formula, symmetry, method, result
Ag3ThI2Br6, C2/m, r2SCAN+rVV10, interband part of Im ε(ω) at a photon energy of 0.5 eV 3.9; interband part of Im ε(ω) at a photon energy of 0.75 eV 2.4; interband part of Im ε(ω) at a photon energy of 1 eV 2.6; interband part of Im ε(ω) at a photon energy of 1.25 eV 1.5; interband part of Im ε(ω) at a photon energy of 1.5 eV 1.3; interband part of Im ε(ω) at a photon energy of 2 eV 0.49
Hf3Se2, I4/mmm, r2SCAN+rVV10, average Bader charge of Hf 0.82 e; average Bader charge of Se -1.23 e